Simulation summary

Calculations on Sr$_2$Ga$_2$SiO$_7$ (No. 4) with r²SCAN yield a nearest neighbours (Si–O) of 1.60 Å, a nearest neighbours (Ga–O) of 1.78 Å and a nearest neighbours (Sr–O) of 2.48 Å. With r2SCAN+rVV10, we obtain for Rb$_3$SmHo$_2$Te$_6$ (No. 12) a nearest neighbours (Ho–Te) of 3.08 Å, a nearest neighbours (Sm–Te) of 3.14 Å and a nearest neighbours (Rb–Te) of 3.58 Å. With r²SCAN, we obtain for BaEu$_2$Ti$_2$O$_7$ (No. 139) a nearest neighbours (Ti–O) of 1.96 Å, a nearest neighbours (Eu–O) of 2.37 Å and a nearest neighbours (Ba–O) of 2.79 Å. With r2SCAN+rVV10, we obtain for Ba$_4$AuGa (No. 123) a nearest neighbours (Ba–Au) of 3.42 Å and a nearest neighbours (Ba–Ga) of 3.45 Å. With r²SCAN, we obtain for YIrInGa$_4$ (No. 123) a nearest neighbours (Ir–Ga) of 2.56 Å, a nearest neighbours (In–Ga) of 3.05 Å and a nearest neighbours (Y–Ga) of 3.05 Å. With r²SCAN, we obtain for YPd$_4$Cu$_2$Ga (No. 166) a nearest neighbours (Pd–Ga) of 2.43 Å, a nearest neighbours (Pd–Cu) of 2.59 Å and a nearest neighbours (Y–Pd) of 2.83 Å. With r²SCAN, we obtain for Y$_2$RhAg (No. 123) a nearest neighbours (Y–Rh) of 2.97 Å and a nearest neighbours (Y–Ag) of 3.14 Å. Calculations on CaNbGe (P4/nmm) with r²SCAN yield a nearest neighbours (Nb–Ge) of 2.77 Å and a nearest neighbours (Ca–Ge) of 3.01 Å. Calculations on K$_2$CaThF$_8$ (No. 119) with r²SCAN yield a nearest neighbours (Th–F) of 2.35 Å, a nearest neighbours (Ca–F) of 2.42 Å and a nearest neighbours (K–F) of 2.62 Å. With r²SCAN, we obtain for potassium hydrogen selenite (No. 2) a nearest neighbours (H–O) of 1.00 Å, a nearest neighbours (Se–O) of 1.66 Å and a nearest neighbours (K–O) of 2.77 Å. Calculations on NaCrTiS$_4$ (No. 8) with r²SCAN yield a nearest neighbours (Ti–S) of 2.35 Å, a nearest neighbours (Cr–S) of 2.41 Å and a nearest neighbours (Na–S) of 2.85 Å. With r²SCAN, we obtain for Y$_6$PtS$_5$ (No. 12) a nearest neighbours (Y–Pt) of 2.77 Å and a nearest neighbours (Y–S) of 2.78 Å. With r²SCAN, we obtain for YbC6 (P63/mmc) a nearest neighbours (C–C) of 1.44 Å and a nearest neighbours (Yb–C) of 2.63 Å. Calculations on K$_3$In(AsO$_4$)$_2$ (No. 12) with r²SCAN yield a nearest neighbours (As–O) of 1.67 Å, a nearest neighbours (In–O) of 2.16 Å and a nearest neighbours (K–O) of 2.64 Å. With r²SCAN, we obtain for Tl$_2$AcReO$_6$ (No. 12) a nearest neighbours (Re–O) of 1.87 Å, a nearest neighbours (Ac–O) of 2.49 Å and a nearest neighbours (Tl–O) of 2.80 Å. With r2SCAN+rVV10, we obtain for LiCl$_3$ (No. 11) a nearest neighbours (Cl–Cl) of 2.00 Å and a nearest neighbours (Li–Cl) of 2.40 Å. Calculations on PuPdP (No. 194) with r²SCAN yield a nearest neighbours (Pd–P) of 2.43 Å and a nearest neighbours (Pu–Pd) of 3.10 Å. With r²SCAN, we obtain for BaMgAg2 (R3m) a nearest neighbours (Mg–Ag) of 2.79 Å, a nearest neighbours (Ag–Ag) of 2.83 Å and a nearest neighbours (Ba–Mg) of 3.41 Å. With r2SCAN+rVV10, we obtain for C$_4$H$_{10}$N$_4$Si (No. 4) a nearest neighbours (C–H) of 1.08 Å, a nearest neighbours (N–N) of 1.29 Å, a nearest neighbours (C–N) of 1.32 Å and a nearest neighbours (Si–N) of 1.83 Å. Calculations on ZnMnCrS$_4$ (No. 74) with r²SCAN yield a nearest neighbours (Zn–S) of 2.33 Å, a nearest neighbours (Cr–S) of 2.41 Å and a nearest neighbours (Mn–S) of 2.43 Å. With r²SCAN, we obtain for Sc$_{12}$NbC$_7$ (No. 148) a nearest neighbours (Sc–C) of 2.23 Å and a nearest neighbours (Nb–C) of 2.31 Å. Calculations on KCuAuBr$_6$ (No. 1) with r2SCAN+U+rVV10 yield a nearest neighbours (Cu–Br) of 2.36 Å, a nearest neighbours (Au–Br) of 2.43 Å and a nearest neighbours (K–Br) of 3.17 Å. With r2SCAN+rVV10, we obtain for C$_6$H$_{15}$N$_3$O$_7$ (No. 15) a nearest neighbours (H–N) of 1.03 Å, a nearest neighbours (C–H) of 1.09 Å, a nearest neighbours (H–O) of 1.21 Å, a nearest neighbours (C–O) of 1.23 Å and a nearest neighbours (O–N) of 1.25 Å. With r²SCAN, we obtain for Pb$_2$CdPuO$_6$ (No. 12) a nearest neighbours (Pu–O) of 1.87 Å, a nearest neighbours (Cd–O) of 2.26 Å and a nearest neighbours (Pb–O) of 2.42 Å. Calculations on Li$_3$AgCl$_4$ (No. 31) with r²SCAN yield a nearest neighbours (Li–Cl) of 2.36 Å and a nearest neighbours (Ag–Cl) of 2.59 Å. Calculations on Y$_2$MnSi (No. 38) with r²SCAN yield a nearest neighbours (Mn–Si) of 2.55 Å, a nearest neighbours (Y–Si) of 3.02 Å and a nearest neighbours (Y–Mn) of 3.03 Å. With r²SCAN, we obtain for Zr$_6$NiGa$_2$ (No. 189) a nearest neighbours (Zr–Ni) of 2.60 Å and a nearest neighbours (Zr–Ga) of 2.92 Å. Calculations on NaAcOsO$_6$ (No. 149) with r²SCAN yield a nearest neighbours (Os–O) of 1.85 Å, a nearest neighbours (Na–O) of 2.28 Å and a nearest neighbours (Ac–O) of 2.51 Å. Calculations on K$_4$U$_3$PuS$_8$ (No. 166) with r2SCAN+rVV10 yield a nearest neighbours (U–S) of 2.82 Å, a nearest neighbours (Pu–S) of 2.83 Å and a nearest neighbours (K–S) of 3.17 Å. With r²SCAN, we obtain for V4AlC2 (Cmcm) a nearest neighbours (V–C) of 2.00 Å and a nearest neighbours (V–Al) of 2.51 Å. With r²SCAN, we obtain for Ba$_7$Al(BO$_3$)$_6$ (No. 148) a nearest neighbours (B–O) of 1.37 Å, a nearest neighbours (Al–O) of 1.94 Å and a nearest neighbours (Ba–O) of 2.62 Å. With r2SCAN+rVV10, we obtain for K2Hg3Si2S8 (C2) a nearest neighbours (Si–S) of 2.09 Å, a nearest neighbours (Hg–S) of 2.36 Å and a nearest neighbours (K–S) of 3.20 Å.